At the MS2 level, paraelectric lithium niobate (space group R-3c) (+1.5% biaxial strain in the (0001) plane, other dimensions held) shows a calculated smallest direct gap of 2.763 eV. Experimentally, unstrained LiNbO3 (R3c) has a smallest direct gap of 3.9 eV (single crystal, 298 K, direct transition).
According to WC, As1 Br2 K1 Sr2 (space group P-6m2) (on the lattice of KSr2AsI2) has a calculated smallest direct gap of 0.480 eV.